GGA-PBE predicts that a neutral C interstitial in rock-salt TiC (Fm-3m) (32-atom cell, Ti-rich) (remark: doubtful: it includes the strain energy of another functional's geometry) has a formation energy of 5.33 eV.

GGA-PBEsol gives neutral Zr on the Hf site (Zr_Hf) in HfZrO4 (P21/c, monoclinic) (36-atom cell, from the pure elements) (remark: doubtful: it includes the strain energy of another functional's geometry) a formation energy of 0.39 eV.

r2SCAN+D3(BJ) gives a neutral Se vacancy (V_Se) (site 2 of 3) in Ga4TeSe3 (P3m1, trigonal) (32-atom cell, from the pure elements) (remark: doubtful) a formation energy of 3.50 eV.

GGA-PBE predicts that a neutral Tl vacancy (V_Tl) (next to 2 In, 6 Tl and 4 Y) in Y2Tl5In (I4/mmm, tetragonal) (32-atom cell, from the pure elements) has a formation energy of 0.54 eV.